With ωB97M(2)//PBE0-D3(BJ), we obtain for the gas-phase reaction As(OtBu)3 → As(OH)(OtBu)2 + Me2C=CH2 (remark: not checked against measurements) an enthalpy of activation at 298 K (one step) of 219.8 kJ/mol.

With DFT-PBEsol, we obtain for the close-packed step with a triangular microfacet (type B) between (111) terraces of Ir (Fm-3m) (vicinal (553), 10.2 Å terraces, step height 1 ML, no reconstruction, Ir site with CN = 11 for r_cut = 3.25 Å) an atomic shift from the bulk-truncated position perpendicular to the vicinal plane (positive toward the vacuum) of 0.07 Å, an average relative bond-length change Δd/d_bulk of 0.1 % and an occupied d-band center relative to the Fermi level of -3.57 eV.

Calculations on the V_O–F complex in IrO2 (P4_2/mnm) (F coordination: 3 Ir + 1 O) with DFT-r2SCAN yield an energy quantum of the softest of the three localised fluorine vibrations with the host held fixed of 23 meV, an intermediate ħω of the three localized F modes in a rigid host lattice of 56 meV and an energy of the highest of the three local vibrational modes of F in a frozen host lattice of 67 meV.

With r2SCAN+rVV10, we obtain for the band of the bend of OH bonded to two Hf (mixed with the skeletal bend at OH bonded to two Hf; symmetric Hf-O stretch of OH bonded to two Hf; the 5th highest in wavenumber of 5 such; 2 modes per cell) at the reacting site after the step O-H* + HfCl4 → O-HfCl3* + HCl on hydroxylated (-111) surface of monoclinic HfO2 with 2.3 terminal OH/nm² and 2.3 bridging OH/nm² (lateral cell size 1.3 nm²) (remark: such values missed their lab check in r2SCAN+rVV10; the product may have lower forms; less sure, as it couples to atoms that were held) a harmonic wavenumber of the lowest mode in the band of 488 cm⁻¹ and a harmonic vibrational frequency of the band's highest mode of 493 cm⁻¹.

Calculations on a Ga atom (bonded to 4 O; 3.78 Å from the defect) at interstitial H (charge +1; as a hydroxyl; nearest metals In at 2.6 Å, In at 2.6 Å, Zn at 2.8 Å, Ga at 3.0 Å and Ga at 3.0 Å) in amorphous InGaZnO4 of low density (5.53 g/cm³) with LAK on r2SCAN geometries (remark: such values missed their lab check; a learned potential made the glass) yield a C_Q (e²qQ/h) of ⁷¹Ga of -24.7 MHz.

Calculations on oxygen vacancy in amorphous Ga–Zn–O (Ga:Zn = 1:1) (162-atom supercell, sample 2) with DD-PBE0 + transition-state theory with r2SCAN prefactors (remark: a learned potential made the glass; not checked against measurements; corrected for the glass's own relaxation) yield a log10 D (cm²/s) at 100 °C, q = +2 of -26.9, a log10 D (cm²/s) at 200 °C, q = +2 of -21.6, a log10 D (cm²/s) at 300 °C, q = +2 of -18.2 and a log10 D (cm²/s) at 400 °C, q = +2 of -15.8.

Calculations on the aqueous-phase reaction between HOCl and Si(OH)2(GeH3)2 forming HCl and Si(OH)2(GeH3)(OGeH3) (undissociated species, c = 1 mol/L, pure H2O as implicit solvent only) with PBE0-D3(BJ)/SMD//B3LYP-D4 (remark: checked against only a few measurements) yield a ΔG_rxn at 25 °C of -365.8 kJ/mol.

With optB88-vdW//rev-vdW-DF2, we obtain for CH2C(CH)CH2 adsorbed on CsCl-type RuSi(110) with Ru/Si termination (remark: the same calculation in rev-vdW-DF2 missed its lab check) a formation energy (reference species: CH4(g), H2(g)) of 4.30 eV.

Calculations on the initial uptake of tricarbonyl(1,3-cyclohexadiene)ruthenium after the inhibitor bis(dimethylamino)dimethylsilane (100 Pa; a full layer wherever it stays) on bare TiN(100) vs. a-SiO2, σ(OH) = 4.1 nm⁻² (precursor pressure at the surface 10 Pa) with transition-state theory on optB88-vdW//r2SCAN+rVV10 (no better than guessing on published processes) (remark: r2SCAN+rVV10 missed its lab check on sticking probabilities; first steps on ideal surfaces, not a film's selectivity; one patch of a glass that a learned potential made; the slab has a lower form; this approach missed its lab check on selectivity; uptake on SiO2 may be too high; uptake on TiN(100) is rough) yield a log₁₀ of the uptake selectivity ratio, TiN(100) over SiO2, at 150 °C of -5.7 and a log₁₀ of the uptake selectivity ratio, TiN(100) over SiO2, at 250 °C of -5.1.

With LAK on r2SCAN geometries, we obtain for a Zn atom (bonded to 5 O; 3.62 Å from the defect) at interstitial H (charge -1; as a hydroxyl; nearest metals In at 2.4 Å, In at 2.6 Å, In at 2.6 Å, Ga at 2.7 Å and In at 3.0 Å) in amorphous In-Ga-Zn oxide (In:Ga:Zn = 5:1:3) (remark: such values missed their lab check; a learned potential made the glass; the structure isn't a minimum in HSE06; it may ionize in a larger cell; metals trap two of the electrons, and in HSE06 such forms are almost never as stable as charge +1) a nuclear quadrupole coupling constant C_Q of ⁶⁷Zn of 20.4 MHz.

Calculations on a Ti atom (bonded to 4 F, and to Co of the surface) of intact adsorbed TiF4 on pristine CoSi2(111) terminated by a complete Si–Co–Si triple layer (adsorbed at a surface density of 0.91 × 10¹⁴ per cm²) with r2SCAN on r2SCAN+rVV10 geometries yield an initial-state Bader charge of Ti (no core hole) of 2.06 e, an atoms-in-molecules (AIM) charge on Ti with the core vacancy present and its charge counted of 1.70 e and a core-hole-induced increase in the adsorbate's Bader electron count (overestimates CT) of 1.23.

With DFT-HSE06, we obtain for Pt5TlSi (P4/mmm) (r2SCAN lattice parameters and atomic positions) an average Fermi velocity of 7.75 ×10⁵ m/s.

With scalar-relativistic CCSD(T), we obtain for an isolated neutral Ca–Tl atom pair (lowest-energy electronic solution found, vs. two non-interacting atoms) (remark: not checked against measurements) a V(r = 0.4 Å) of 4297.1 eV, a V(r = 0.45 Å) of 3044.8 eV, a V(r = 0.5 Å) of 2221.2 eV, a V(r = 0.6 Å) of 1262.3 eV, a V(r = 0.7 Å) of 739.6 eV and a V(r = 0.8 Å) of 446.9 eV.

With transition-state theory on r2SCAN+rVV10, we obtain for tetrakis(dimethylamido)hafnium adsorbed on a full inhibitor layer of bis(dimethylamino)dimethylsilane (bound by SiMe2(NMe2)2 → SiC4H12N* + C2H6N*; 1.1 per nm²) on bare TiN(100) surface (1.78 nm² surface unit cell, gas-phase pressure of 10 Pa) (remark: not checked against measurements; with estimated vibrations) a log10(equilibrium coverage) of the molecularly adsorbed species at 250 °C, as a fraction of sites and with reactions neglected of -7.9.

Calculations on an In atom (bonded to 6 O at 2.06 to 2.32 Å) in amorphous In-Ga-Zn oxide (In:Ga:Zn = 4:2:3) (defect-free, quenched sample 3) with HSE06 on r2SCAN geometries (remark: such values missed their lab check, which had only other elements; a learned potential made the glass) yield a C_Q(¹¹⁵In) of -313 MHz.

Calculations on the gas-phase dissociative electron attachment e⁻ + AlH2(OH) → AlH2 + OH⁻ with B2GP-PLYP-D3(BJ)//ωB97X-D3(BJ) (remark: not checked against measurements) yield a minimum energy thermochemically required for the reaction at 0 K of 3.79 eV.